Computed values

CdCl2, neutral vacant chlorine site (Va_Cl) in a sheet, supercell of 36 atoms
functional: DFT (PBEsol)
remark: doubtful
electron affinity: 4.87 eV